First-principles data

## Cd4Te3S (space group Pmm2)
r2SCAN+rVV10 shifted to the HSE06 gap results
RI (long-wavelength limit): 2.62
optical dielectric constant: 6.87
real part of the complex refractive index at 589 nm: 2.86
double refraction at long wavelengths: 0.015
Δn(589 nm): 0.088
E_onset (direct absorption, α = 1/μm): 1.51 eV

## rhenium ditelluride (space group No. 2)
r2SCAN+rVV10 shifted to the HSE06 gap results
RI (long-wavelength limit): 3.77
optical dielectric constant: 14.2
real part of the complex refractive index at 589 nm: 4.63
double refraction at long wavelengths: 0.635
Δn(589 nm): 1.372
E_onset (direct absorption, α = 1/μm): 1.30 eV

## AgC3O2N4H3 (space group No. 2)
r2SCAN+rVV10 shifted to the HSE06 gap results
RI (long-wavelength limit): 1.77
optical dielectric constant: 3.14
real part of the complex refractive index at 589 nm: 1.80
double refraction at long wavelengths: 0.249
Δn(589 nm): 0.263
Abbe value: 39

## ZnGaAlSe4 (space group No. 82)
r2SCAN shifted to the HSE06 gap results
RI (long-wavelength limit): 2.47
optical dielectric constant: 6.11
real part of the complex refractive index at 589 nm: 2.63
double refraction at long wavelengths: 0.000
Δn(589 nm): 0.003
Abbe value: 12